Calculated properties

| formula | space group | system | functional | remark | result |
|---|---|---|---|---|---|
| pyridine adsorbed on bare tetragonal SrTiO3(001), TiO2-ended | - | associative (non-dissociative) adsorption at 0.83 nm⁻² | r2SCAN+rVV10 | the real surface's reconstruction is left out | shortest bond length between an N atom of the adsorbate and an Ti atom of the surface 2.20 Å |
| reactant complex of the oxygen-transfer reaction IrCl(CO)2 + N2O → IrOCl(CO)2 + N2 in the gas phase | - | singlet state | PBE0-D3(BJ)//ωB97X-D3(BJ) | not checked against measurements; strong spin-orbit coupling is left out | 298 K enthalpy referenced to the isolated reactants -40.3 kJ mol⁻¹ |
| the gas-phase addition WO2Cl2 + HF → WO(OH)Cl2F | - | - | r2SCAN-D4//ωB97X-D3(BJ) | not checked against measurements; part of the path wasn't followed, so the barrier may be higher | 298 K activation enthalpy for the singlet channel measured from the separated-reactant asymptote 11.7 kJ mol⁻¹ |
| 4H-SiC | - | Sc substitutional on Si adjacent to F at an interstitial site, 4H polytype, charge -1, spin 1/2, on the quasi-cubic site of Si, about C1 symmetry, nucleus: Si with 4 C at 1.87 to 1.91 Å, 1.89 Å from the atom with the most spin | DD-PBE0 on HSE06 geometries | this charge is never the stable one; the isotropic part lacks core polarization | ²⁹Si isotropic hyperfine coupling constant 24.1 MHz; ²⁹Si anisotropic hyperfine parameter b (with A∥ = a + 2b) 0.62 MHz |
| extra O atom at an interstitial site near the amorphous HfO2/amorphous InGa3Zn2O8 interface | - | depth 0.1 Å in amorphous HfO2 measured from interface 2, bonds to 1 In and 2 O in the +2 charge state and to 2 Ga, 1 In and 1 Zn in the -2 state | r²SCAN | one site in one model; one charge is only metastable; the glass itself may hold the carrier; the defect moves or rebonds away from this site; its depth differs with its charge; the same calculation in HSE06 missed its lab check | defect level (+2/+1) above E_V of a-InGa3Zn2O8 -0.41 eV |
| an SnS-type monolayer of SnGeTe2 (Ge and Te above, Sn and Te below) | - | uniform polarization reversal at fixed lattice, s is the path length over all atoms | r2SCAN+rVV10 | not checked against measurements | armchair-direction polar displacement of the metals at reaction coordinate s = 0.08 Å 0.30 Å; armchair-direction polar displacement of the metals at reaction coordinate s = 0.18 Å 0.25 Å; armchair-direction polar displacement of the metals at reaction coordinate s = 0.27 Å 0.18 Å; armchair-direction polar displacement of the metals at reaction coordinate s = 0.38 Å 0.09 Å; armchair-direction polar displacement of the metals at reaction coordinate s = 0.48 Å 0.00 Å |
| antipolar Pbca phase of Hf0.5Zr0.5O2 | - | in-plane lattice fixed to the polar phase's (101) plane at 0% biaxial strain, most stable orientation of this phase, one Hf16Zr16O64 special quasirandom structure | LDA | not checked against measurements | shortest lattice parameter of the pseudocubic cell 4.997 Å; intermediate edge length of the pseudocubic cell 5.011 Å; longest pseudocubic lattice constant 5.186 Å |
| Si(001)/SiO2 interface, model 3 | - | Si dangling bond (backed by three Si, a centre of the Pb family) near the interface, 0.9 Å into the Si from interface 1, total charge 0, reaction: Si-H + H′2 → Si-H′ + HH′ | HSE06 | one path at one site in one model; this method missed its lab check | activation energy of the forward reaction 2.59 eV; activation energy of the reverse reaction 2.46 eV; total-energy change from initial to final state 0.14 eV |
| phosphorus-doped CdTe (F-43m) with a dopant concentration of 4.5×10²⁰ atoms/cm³ (3.12% of the tellurium replaced) | - | ordered doping with neutral centers, lattice parameters constrained to undoped r2SCAN+rVV10 values, excluding spin-orbit coupling | HSE06 on r2SCAN geometries | not checked against measurements | E_V − E_F 0.127 eV; depth of the Fermi level below the CBM 1.625 eV |
| α-quartz SiO2(0001) with 9.7 geminal silanols per nm², after 6.3 exchanges per nm² of OH for F | - | one impact of a neutral 25 eV Ar atom, incident along the normal, on a line that passes 0.42 Å from F at the top and 1.70 Å from H 0.1 Å below the top, slab at 0 K, depths below the host's highest atom, negative above it | r2SCAN molecular dynamics | the total energy wasn't well conserved; one trajectory, not a mean | rise in potential energy 71.2 fs into the simulation 16.54 eV; rise in potential energy 111.7 fs into the simulation 14.64 eV; rise in potential energy 152.2 fs into the simulation 13.47 eV; rise in potential energy 233.2 fs into the simulation 11.47 eV; rise in potential energy 273.7 fs into the simulation 10.47 eV; rise in potential energy 314.2 fs into the simulation 9.44 eV |
| monoclinic ZrO2 | - | Ga substitutional on Zr adjacent to a Hf substitutional on Zr, charge 0, spin 1/2, about C1 symmetry, nucleus: Ga with 6 O at 1.91 to 2.17 Å, part of the defect, 2.17 Å from the atom with the most spin | DD-PBE0 on HSE06 geometries | a lower, rearranged state exists; the isotropic part lacks core polarization | ⁶⁹Ga isotropic hyperfine coupling -40.4 MHz; anisotropic part (A∥ − a_iso)/2 of the ⁶⁹Ga hyperfine interaction -0.70 MHz |
| a-InGaO (In:Ga = 1:1) | - | nearest metal to an H on metal at an O vacancy holding one H (charge +1) | LAK ΔSCF on r2SCAN geometries | not checked against measurements; a learned potential made the glass; some sites aren't minima in HSE06; some sites include a lasting rearrangement of the glass | In 3d ΔBE spread (1σ over the 7 selected sites that are In) 0.23 eV |
| the reaction Ru(C6H6)(chd)* → Ru(chd)* + C6H6* on Al-terminated RuAl(100) precovered with 1.2 chd per nm² | - | 1.61 nm² cell, chd: 1,3-cyclohexadiene | RPBE//rev-vdW-DF2 | DFT didn't follow the whole path; the clean surface's value is doubtful; it binds differently on the clean surface | change in apparent activation energy relative to the clean surface, both measured from the gas phase 0.68 eV |
| a single W adatom on Cu(111) with Sn in a quarter of its top layer | - | - | transition-state theory on PBEsol with r2SCAN+rVV10's prefactor | not checked against measurements; the adatom is metastable, as it's lower once it enters or rearranges the surface; functionals disagree on its spin; the added element's arrangement is assumed | k_hop per path along the easiest direction (T = 25 °C) 61 s⁻¹; k_hop per path along the easiest direction (T = 100 °C) 8200 s⁻¹; k_hop per path along the easiest direction (T = 250 °C) 2.2e+06 s⁻¹; k_hop per path along the easiest direction (T = 400 °C) 4.8e+07 s⁻¹ |
| Zn_Si defect near the interface between amorphous SiO2 and the amorphous InGaZnO4 beneath it | - | 1.0 Å into the amorphous SiO2 from interface 1, at a site bonded to 4 O, Fermi level at the VBM of amorphous InGaZnO4, against hcp Zn and Si | r²SCAN | one site in one model; not checked against measurements | defect formation energy E_f for q = -1 8.83 eV |
| product complex of the gas-phase silylation WH2Cp2 + Si2Cl6 → WH(SiCl3)Cp2 + SiHCl3 | - | singlet state | ωB97X-D3(BJ) | - | ΔS(298 K, 1 bar) relative to separated reactants -170.0 J/(mol K); sum of Hirshfeld atomic charges Σq over the fragment from reactant 1 0.23 e |
| amorphous In-Zn oxide (In:Zn = 5:1) | - | In atom (bonded to 6 O; to 5 O without the defect; 2.86 Å from the defect) at interstitial H (charge -1; as a hydroxyl; nearest metals In at 2.5 Å, In at 2.5 Å, In at 2.6 Å, In at 2.9 Å and In at 2.9 Å) | HSE06 on r2SCAN geometries | such values missed their lab check, which had only other elements; a learned potential made the glass; the structure isn't a minimum in HSE06; it may ionize in a larger cell; metals trap two of the electrons, and in HSE06 such forms are almost never as stable as charge +1; includes a lasting rearrangement of the glass | indium-115 quadrupolar coupling C_Q -179 MHz |
| diamond (100) surface, initially bare with (2×1) symmetric dimers, with 7.9 × 10¹⁴ O atoms/cm² adsorbed | - | removal of one surface atom as CO2(g), simulation cell with a 1.01 nm² cross-section parallel to the surface | rev-vdW-DF2//r2SCAN+rVV10 | not checked against measurements; a rebuilt layer, which a real surface needn't reach; an upper bound; r2SCAN+rVV10's magnetism here may be an artefact | E_removal (easiest site found, any ligands from the surface) 1.34 eV |
| ZrHfO4 | #7 | W substitutional on Hf adjacent to H at an interstitial site, net spin moment: 1 μB for charge +2, 2 μB for charge +1, metastable defect configuration for charge +1 | HISS + one-dimensional multiphonon theory with HSE06 coupling | the pair isn't bound at some charges; other routes probably dominate; such values missed their lab check badly, and real capture can be far faster | direct non-radiative multiphonon capture cross-section for electrons at room temperature, defect initially in charge state +2 1.4e-20 cm² |
| α-AlF3(01-12) at its sixfold site | - | reaction Al(tfac)* + F* + Htfac(g) → Al(tfac)2* + HF(g) (tfac = trifluoroacetylacetonate) at a top Al atom (originally bonded to 6 F), 1.92 nm² cell | ωB97M-V//r2SCAN+rVV10 | not checked against measurements; a state may be metastable | ligand uptake energy (negative = exothermic) -0.07 eV |
| TiBaO3 | #99 | cleavage along the (101) plane, tetragonal perovskite structure, cleaved between planes 0.05 Å apart, O-terminated on both sides | r²SCAN | in r2SCAN the structure is unstable, or nearly so, even before it's strained | broken-bond density 26.4 per nm² |
| the reaction Ru(cymene)(tmm)* → Ru(cyclo[C(C(CH3)2)CHCHC(CH3)CHCH])(tmm)* + H* on Ru(0001) precovered with 7.5 O per nm² | - | 1.59 nm² cell, cymene: p-cymene, tmm: trimethylenemethane | rev-vdW-DF2 | the barrier may be too high, as the path starts above the reactants' lowest state | stretched C-H bond length in the TS geometry (bond breaking) 1.82 Å; magnitude of the imaginary vibrational wavenumber at the saddle point, slab kept rigid 325 1/cm; net adsorbate charge at the transition state from Bader analysis 0.20 e; ΔZPE‡ (forward) -0.22 eV |
| amorphous In-Ga-Zn-O (In:Ga:Zn = 2:3:1) | - | Zn atom (bonded to 4 O; 3.90 Å from the defect) at interstitial H (charge -1; as a hydroxyl; nearest metals Ga at 2.4 Å, Ga at 2.5 Å, In at 2.6 Å, Ga at 2.8 Å and In at 3.2 Å) | r²SCAN | such values missed their lab check; a learned potential made the glass; the structure isn't a minimum in HSE06; metals trap two of the electrons, and in HSE06 such forms are almost never as stable as charge +1; the sign means little, as η is near 1 | ⁶⁷Zn quadrupole coupling C_Q (eQV_zz/h) 7.9 MHz; EFG asymmetry parameter η 0.91 |
| Ta2C | #164 | Rh_i diffusion | optB86b-vdW on r2SCAN geometries | not checked against measurements | activation energy for migration within the (001) plane 3.39 eV; upper bound on the 3D migration barrier 3.71 eV; highest saddle-point energy along the Rh diffusion path relative to bulk Rh 8.30 eV |